RPBE//rev-vdW-DF2 predicts that the reaction Ti(CH3)2(NH3)Cp2* → Ti(CH3)2Cp2* + NH3* on N/Ti-terminated TiN(100) has an activation barrier from the adsorbed reactant of 0.52 eV.
HSE06 on r2SCAN geometries gives 3C-SiC (F-43m) at a substitutional B doping level of 7.6×10²⁰/cm³ (1.56% of Si sites) (periodic array of neutral dopants, at the undoped r2SCAN lattice, no spin-orbit coupling) (remark: not checked against measurements) a Fermi level below the valence band edge of 0.111 eV and a Fermi level below the conduction band edge of 2.274 eV.
DD-PBE0 on HSE06 geometries gives Ti(Hf) in orthorhombic hafnia (HfO2) [Pca21] (charge -1, spin 1/2, about C1 symmetry, nucleus: O with 2 Hf at 2.01 to 2.10 Å and 1 Ti at 2.11 Å, 2.11 Å from the atom with the most spin) (remark: the electron may be partly the host's own) an isotropic ¹⁷O hyperfine coupling a of 2.96 MHz, an axial ¹⁷O hyperfine coupling b (A∥ = a + 2b) of -1.44 MHz, a quadrupole coupling eQVzz/h of ¹⁷O of 1.77 MHz and a net spin on the atom (in its Voronoi cell) of 0.011 electrons.
r2SCAN predicts that oxygen vacancy near the Al2O3/Ge(001) interface (6.0 Å into the amorphous Al2O3 from interface 1, the upper (001) face of Ge against Al2O3, at a site bonded to 3 Al, Fermi level at the VBM of Ge, against O2 molecules) (remark: one site in one model; includes a wider rearrangement of the stack; not converged with the cell's size; a lower structure may be missing; not checked against measurements) has a formation energy (charge +2) of 2.45 eV.
CCSD(T)//ωB97X-D3(BJ) predicts that the gas-phase dissociation MgCl(NEt2) → MgCl + NEt2 (remark: not checked against measurements) has a bond dissociation energy at 0 K of 3.13 eV.
RPBE//rev-vdW-DF2 gives Ir(CH2CHCH2)(CO)3* → Ir(CH2CHCH2)(CO)2* + CO* on NH-precovered Ir(211) (7.7 NH/nm²) (1.82 nm² cell) (remark: an adsorbed state may be short-lived; it may split as it lands) an activation barrier from the adsorbed reactant of 0.02 eV.
r2SCAN ΔSCF on r2SCAN+rVV10 geometries predicts that a C atom (bonded to 3 H and Al; C-Al 1.98 Å) of intact adsorbed AlMe3 on NH2/NH-terminated β-Si3N4(10-10) with 4.5 NH2 nm⁻² and 4.5 NH nm⁻² (coverage 0.76 per nm²) (remark: not checked against measurements) has a core-level C 1s binding-energy shift (relative to C bonded to 3 H and Al in gaseous AlMe3) of -2.15 eV, an initial-state part of the C 1s shift (relative to C bonded to 3 H and Al in gaseous AlMe3) of -1.31 eV and a final-state (screening) part of the C 1s shift (relative to C bonded to 3 H and Al in gaseous AlMe3) of -0.84 eV.
rev-vdW-DF2 gives HCOOH* → HCOO* + H* on Ru(0001) at a DMPD precoverage of 1.3 nm⁻² (1.59 nm² cell, dmpd: 2,4-dimethylpentadienyl) (remark: this method missed its lab check on clean surfaces' barriers; the clean surface's cell may differ in width) an energy of the transition state less that on the clean surface, both relative to the gas of -0.11 eV.
r2SCAN+rVV10 predicts that the reaction Ti-O + NH3 → Ti-NH2 + H-O of one molecule with one Ti-O bond in amorphous TiSi2O6 network (at one 1.79 Å bond picked as typical, with the attacked Ti bonded to 5 O, and the leaving O to 2 Ti at an angle of 120° to the bond, before the molecule comes) (remark: a learned potential made the glass) has a Bader charge of the attacked Ti of 2.28 e and a Bader charge of the leaving O of -1.07 e.
HISS gives Re(Ti) in rutile titanium dioxide [P42/mnm] (net spin 3 μB at charge 0 and 4 μB at charge -1) (remark: the spin is unsure; depends on the cell's size; the host also self-traps holes; from an extrapolated curve; such barriers missed their lab check, and real ones can be far lower) a classical capture barrier from the configuration-coordinate curves (hole capture at charge -1) of 1.38 eV and a Marcus capture barrier (hole capture at charge -1) of 1.26 eV.
r2SCAN+rVV10 with HSE06 band edges + a hydrogenic model with r2SCAN's band mass gives Er on Cd's site in Mg3CdTe4 [P-43m] (an ordered alloy) (remark: spin-orbit coupling matters here, and is left out; the host's gap may be too narrow; this method missed its lab check; 4f levels left out) a transition level above valence band (+1/0) of 2.71 eV and a transition level below conduction band (+1/0) of 0.04 eV.
r2SCAN-D4//ωB97X-D3(BJ) predicts that the product complex of the gas-phase abstraction Ru(dmbd)(CO)3 + O → Ru(CH3C(CH2)C(CH2)CH2)(CO)3 + OH (triplet; dmbd: 2,3-dimethylbutadiene) (remark: not checked against measurements) has an enthalpy at 298 K relative to the separated reactants of -199.6 kJ/mol.
harmonic transition-state theory on optB88-vdW//rev-vdW-DF2 gives the reaction Al(CH3CH(CH2)CH3)* + H* → Al* + CH3CH(CH3)CH3* on Al/Cu-terminated θ-CuAl2(101) (remark: the same calculation in rev-vdW-DF2 missed its lab check on barriers) a log10 of the forward rate constant in s⁻¹ (200 °C, per site at unit coverages) of -3.9, a log10 of the forward rate constant in s⁻¹ (300 °C, per site at unit coverages) of -0.9, a log10 of the forward rate constant in s⁻¹ (400 °C, per site at unit coverages) of 1.2 and a log10 of the backward rate constant in s⁻¹ (300 °C, per site at unit coverages) of -2.3.
PBEsol on r2SCAN+rVV10 geometries predicts that an orthorhombic (Pca2_1) Hf0.5Zr0.5O2(001) ferroelectric capacitor with N-terminated TiN(111) electrodes at zero bias (8 cation planes thick, ordered alloy, rock-salt TiN strained to fit the film, abrupt single-domain model, polarization counted from cubic fluorite, with 1/2 O removed for each outermost cation at its top interface, polarized toward the top interface) (remark: not checked against measurements; an electrode reconstructed; an electrode reconstructed in the reference capacitor; includes any change in the interface's reconstruction) has an energy change from the stoichiometric interface (relative to O2 at 0 K, uncorrected) of 1.91 eV per O removed.
HSE06 gives a Sb_2O≡Ga• centre near the interface of Al2O3 on Ga-terminated GaSb(001) (0.0 Å into the GaSb from interface 1, the upper cation-terminated (001) face of GaSb against Al2O3) (remark: one site in one model; this method failed its lab check on Si and SiC; includes rebonding) a mass-weighted displacement ΔQ between the charge states (+1/-1) of 14.3 amu^½ Å.
r2SCAN on r2SCAN+rVV10 geometries gives a Zr atom (in C8H24N4Zr; bonded to 4 N, and to 2 F of the surface) of reacted Zr(NMe2)4 (split into C4H12F2N2Zr (with F2 from the slab, with no bond to the surface) and 2 × C2H6N (on Si)) on silicon (100) surface in the 2×1 reconstruction with one fluorine atom bonded to each dimer atom (coverage 0.85 per nm²) (remark: other products may be lower) a Bader charge of Zr (ground state) of 2.51 e, a Bader charge of Zr (with the core hole, counting its charge) of 2.48 e and an adsorbate's gain of Bader electrons with the core hole (which overstates the charge transfer) of 0.34.